* orthorhombic As1 Nb1 P1 Ta1 [Imm2], (010) in-plane biaxial strain of -1.2%: LDA electronic DOS in a window of about ±0.2 eV centered on the Fermi energy 0.161 states/eV per atom, Fermi-surface average of vF 3.469 10⁵ m/s
* PbSiCSn [P3m1], at 0.5 GPa: rev-vdW-DF2 (remark: doubtful) electronic DOS in a window of about ±0.2 eV centered on the Fermi energy 0.310 states/eV per atom
* trigonal C2 Ge2 Hf1 Si3 [P3m1]: LDA electronic DOS in a window of about ±0.2 eV centered on the Fermi energy 0.298 states/eV per atom
* cubic Ca2 Ge1 Li1 [F-43m]: GGA-PBEsol electronic DOS in a window of about ±0.2 eV centered on the Fermi energy 0.633 states/eV per atom
* tetragonal Cu5 Ni1 Ti4 [P4/mmm]: GGA-PBE (remark: doubtful) electronic DOS in a window of about ±0.2 eV centered on the Fermi energy 0.907 states/eV per atom, highest spin moment of any atom 0.571 μB
* monoclinic As1 Nb3 P3 Ta1 [Cm]: SCAN (remark: doubtful) electronic DOS in a window of about ±0.2 eV centered on the Fermi energy 0.121 states/eV per atom
* Nb2GeO2, sheet: WC electronic DOS in a window of about ±0.2 eV centered on the Fermi energy 0.732 states/eV per atom
* MnRuAs [P-62m], at 4.5 GPa: LDA electronic DOS in a window of about ±0.2 eV centered on the Fermi energy 0.738 states/eV per atom, near-EF spin polarization -11.68 %, highest spin moment of any atom 3.223 μB
* hexagonal Mn1 Te1 [P63/mmc], (11-20) in-plane biaxial strain of +1.5%: WC+SOC electronic DOS in a window of about ±0.2 eV centered on the Fermi energy 0.343 states/eV per atom, Fermi-surface average of vF 3.013 10⁵ m/s, highest spin moment of any atom 3.825 μB; vs expt.: unstrained Mn1 Te1 (NiAs type, P63/mmc): ordered moment = 5 μB (for Mn)
* tetragonal Sb1 Se5 Ta1 [I4mm]: LDA electronic DOS in a window of about ±0.2 eV centered on the Fermi energy 0.439 states/eV per atom
* orthorhombic C2 Si2 Sn1 Ta1 [Imm2]: optB88-vdW electronic DOS in a window of about ±0.2 eV centered on the Fermi energy 0.406 states/eV per atom
* PtCu3 [Pm-3m]: r²SCAN electronic DOS in a window of about ±0.2 eV centered on the Fermi energy 0.398 states/eV per atom
* SnTiS2Se2 [P3m1]: rVV10 electronic DOS in a window of about ±0.2 eV centered on the Fermi energy 0.527 states/eV per atom
* Ag1 C12, isolated sheet: GGA-PBE electronic DOS in a window of about ±0.2 eV centered on the Fermi energy 0.078 states/eV per atom
* GaSe [Fm-3m]: rVV10 electronic DOS in a window of about ±0.2 eV centered on the Fermi energy 0.408 states/eV per atom, Fermi-surface average of vF 9.941 10⁵ m/s
* tetragonal Al5 Au2 [I4/mmm], under 8 GPa pressure: LDA electronic DOS in a window of about ±0.2 eV centered on the Fermi energy 0.326 states/eV per atom